Simulation summary

crystal, symmetry, case, theory, remark, result
HfZrO4, Pc, "N on O's site next to Ta on Hf's site, polar orthorhombic phase, Hf and Zr in alternate (001) planes, charge -1, spin 1/2, on the O site with 2 Hf and 2 Zr at a mean 2.19 Å, about C1 symmetry, nucleus: Ta with 1 N at 2.03 Å and 6 O at 2.06 to 2.35 Å, part of the defect and with the most spin", DD-PBE0 on HSE06 geometries, -, spin-up minus spin-down electron count in the atom's Voronoi cell 0.634 electrons
ZnTe (F-43m) with N replacing 1.56% of the Te atoms (2.8×10²⁰ cm⁻³), -, "periodic array of neutral dopants, at the undoped r2SCAN+rVV10 lattice, no spin-orbit coupling", LAK on r²SCAN geometries, not checked against measurements, "M_rms·V_cell for dopant scattering of holes (q = 0.45 Å⁻¹, states 0.14 eV from Ev) 7 eV Å³"
thermal ALD of Ir on Ir(100) using Ir(CH2CHCH2)3 and O3, -, "doses: 10 Pa for 2 s then 100 Pa for 10 s, with 5 s purges", a mean-field microkinetic model on rev-vdW-DF2 (worse than guessing on published processes), "this model missed its lab check; the model has no sink for the precursor's carbon, so any that stays limits growth; no sign that the precursor is stable; rests on which adsorbates are assumed to crowd each other; the precursor may go on decomposing, so the real window may end far lower; the film may be impure; near this end, the outcome rests on a by-product's vapour pressure, which is very unsure; near this end, etching may be this functional's error", high-temperature end of the ALD window for a scan from 50 to 400 °C 350 °C
"ruthenium thermal ALD on Ru(10-11), metal precursor Ru(C5H4C2H5)2, co-reactant H2O", -, "doses: 10 Pa for 2 s then 100 Pa for 10 s, with 5 s purges", a mean-field microkinetic model on rev-vdW-DF2 (worse than guessing on published processes), "this model missed its lab check; the model has no sink for the precursor's carbon, so any that stays limits growth; no growth of Ru, with solid C favoured; that may be false, as this functional puts deposition too far uphill", net growth per cycle (GPC) of Ru at 100 °C 0.00 atoms/nm²
reaction of adsorbed cyclo[CH(O)CH2CH2CHCHCH2CH2CH] with adsorbed O to adsorbed cyclo[CCH(O)CH2CH2CHCHCH2CH2] and OH on Rh(100), -, -, optB88-vdW//rev-vdW-DF2, the same calculation in rev-vdW-DF2 missed its lab check, activation barrier with respect to the separately adsorbed reactants 0.83 eV
gas-phase GeCl4 + Ga(CH3)3 ligand-exchange product complex before dissociation into GeCl3CH3 and Ga(CH3)2Cl, -, singlet, ωB97X-D3(BJ), -, d(Ge–Cl) for the bond broken by the reaction 3.69 Å; Mayer bond order of the Ge–Cl bond broken in the reaction 0.04; d(Ga–C) for the bond broken by the reaction 4.64 Å; Mayer bond order of the Ga–C bond broken in the reaction 0.00; Ge–C distance (bond formed in the reaction) 1.91 Å; Ge-C Mayer bond order (bond formed by the reaction) 1.12
"amorphous multicomponent oxide with In, Ga and Zn cations in a mole ratio of 1:2:1", -, "O atom (neighbours Ga at 1.82 Å (which has 4 O), Ga at 1.86 Å (4 O), In at 2.42 Å (5 O); 2.65 Å from the defect) at an O vacancy holding one H (charge -1; as H on metal; the missing O was bonded to 2 In, 1 Ga and 1 Zn; nearest metals Zn at 1.9 Å, In at 2.3 Å, In at 2.3 Å, Ga at 2.5 Å and In at 3.4 Å)", LAK on r²SCAN geometries, "such values missed their lab check; a learned potential made the glass; it may ionize in a larger cell; metals trap two of the electrons, and in HSE06 such forms are almost never as stable as charge +1", ¹⁷O C_Q 5.08 MHz; EFG tensor asymmetry 0.57
third transition state of the Zr-O bond rupture mechanism in the wet etching of ZrO2 by aqueous HF2⁻ (cluster model Zr(OH)3-OZr(OH)3), -, "2 further explicit waters, etchant at 1 mol/L, a path on which the metal first binds the new group; at this point: H transfer", ωB97M-V/SMD//B3LYP-D4, -, WBI of the Zr–O bond to the leaving group 0.54; central Zr atomic charge (IAO) 1.81 e; net atomic charge of the leaving O from IAO population analysis -0.89 e
α-cristobalite SiO2(101) with 4.9 single silanols per nm², -, "band of the scissor of CH2 bonded to C and Zn (one mode per cell) at the reacting site after the step O-SiMe3* + ZnEt2 → O-ZnEt* + SiMe3Et (earlier: SiMe3(NMe2) binds at O-H and loses NMe2 as HNMe2), 1.6 nm² cell", r²SCAN+rVV10, not checked against measurements; the product may have lower forms, per-cell infrared absorption intensity for light polarized normal to the surface 3.4 km/mol
zinc-blende indium phosphide, #216, "point defect Ga_{i}, in the lowest form on its migration path", r²SCAN, this method missed its lab check, "principal value of the isotropic elastic dipole tensor, P, for q = +1 and EF = E_VBM (positive = expansive) 9.2 eV"
H_i near the a-Y2O3/a-SiO2 interface, -, "3.9 Å into the amorphous SiO2 from interface 1, bonded to 1 O at charge +1, bonded to 1 Si at charge -1", TASK, one site in one model; its depth differs with its charge; the same calculation in HSE06 missed its lab check, effective U for charge state 0 -0.46 eV
wurtzite GaN, P63mc, "As on N's site next to P on N's site, charge +1, C1 symmetry, local vibrational mode: the 3rd highest of 3, mainly a stretch of Ga-P, in a phonon gap", PBEsol at r²SCAN's lattice, "its lab check passed, but had no case like this", ν_harm 389 1/cm
underdense amorphous InGaZnO4 of density 4.75 g/cm³, -, "O atom (bonded to 2 In, 1 Ga and 1 Zn; 2.93 Å from the defect) at an O vacancy with one H 3.0 Å away (charge -1; as H on metal; the missing O was bonded to 2 In and 1 Zn; the metals nearest to the vacant site are In at 1.4 Å, In at 2.4 Å, Zn at 2.6 Å, Ga at 3.1 Å and In at 3.7 Å)", LAK on r²SCAN geometries, "such values missed their lab check; a learned potential made the glass; metals trap two of the electrons, and in HSE06 such forms are almost never as stable as charge +1", ¹⁷O C_Q 2.88 MHz
defective α-AlF3(01-12) surface with one AlF3 added as an ad-unit, -, "ligand transfer F* + Hhfac → hfac* + HF, which hands hfac to the added Al atom (originally bonded to 5 F), 1.92 nm² cell", r²SCAN+rVV10, this method missed its lab check on barriers; a higher saddle may lie on the way; a lower path may exist; the barrier may be largely the molecule's release from another site, "activation energy Ea, referenced to the adsorbed state 2.15 eV; TS energy relative to separated reactants 0.26 eV; reverse activation energy from the adsorbed products 0.09 eV"
bare Al(111) surface, -, "band of the antisymmetric C-H stretch of CH3 bonded to N (4 modes per cell) at the reacting site after the step SiMe3* → SiMe2* + Me* (earlier: SiMe3(NMe2) dissociates at its bond to NMe2), 1.1 nm² cell", r²SCAN+rVV10, such values missed their lab check in r2SCAN+rVV10; the product may have lower forms, intensity-weighted average harmonic wavenumber 3059 1/cm; Morse estimate of the anharmonic vibrational wave number 2925 1/cm; harmonic wavenumber after deuteration (H → D) 2267 1/cm
Si-N bond scission by aqueous HF in Si(OH)3-NHSi(NH2)3 (a model cluster for Si3N4), -, "3 further explicit waters, etchant at 1 mol/L, associative path", r²SCAN-D4/SMD//B3LYP-D4, this method missed its lab check; ωB97M-V's Si-N barriers are far below those from measured etch rates, "effective activation Gibbs energy at 25 °C (maximum rise above the lowest preceding minimum, reactants included) 48.4 kJ mol⁻¹; log10(k_Eyring/s⁻¹) per bond at 25 °C with 1 mol/L etchant 4.3"